According to MACE-MPA-0+D3(BJ) (machine-learned potential), KAlTe2 (P42/m) (-1.5% biaxial strain in the (001) plane) has an energy relative to the unstrained structure of 1.213 meV per atom and an average in-plane stress (tensile positive) of -0.313 GPa.